First-principles data

| crystal | symmetry | case | method | remark | result |
|---|---|---|---|---|---|
| perovskite strontium ferrate(IV) | - | Ta at the Sr position, sublattice concentration 1/7 | r2SCAN meta-GGA | - | average DOS within approximately ±0.4 eV of the Fermi level 0.195 states/eV per atom; spin polarization near the Fermi level 3.40 %; total spin moment per cell 30.77 μ_B; highest spin moment of any atom 3.661 μ_B |
| rhombohedral AgSn₂TeSe₃ | R3̄m | neutral Te-on-Sn antisite (next to 6 Se), 28-atom supercell, elemental reference states | OFR2 | doubtful: it includes the strain energy of another functional's geometry | formation enthalpy 1.3 eV |
| rhombohedral ZrTa₂WC₄ | R3m | - | r2SCAN+D3(BJ)-ATM | - | average DOS within approximately ±0.2 eV of the Fermi level 0.303 states/eV per atom |
| KCr3O8 | P-1 | - | HSE06 hybrid DFT | - | calculated maximum bandgap in the neighbourhood of the Fermi energy 2.910 eV; calculated energy separation between the highest filled and lowest empty states 2.910 eV; highest spin moment of any atom 2.527 μ_B |
| Sc3HfPd4 | R-3m | (11-20) surface, 11.6 Å film | HISS | - | calculated band-gap energy 0.0 eV |
| D022 tantalum trialuminide | - | Re at the Al position (site 1 of 2), sublattice concentration 1/27 | DFT (PBEsol) | - | substitution energy E_sub 1.7 eV |
| cubic ZrIrCo₄ | F4̄3m | Rh at the Co position, sublattice concentration 1/16 | HSE06 hybrid DFT | doubtful: it includes the strain energy of another functional's geometry | substitution energy E_sub -1.2 eV |
| RbClF6 | R-3 | - | HSE06 hybrid DFT | - | cell volume per atom 16 Å³/atom |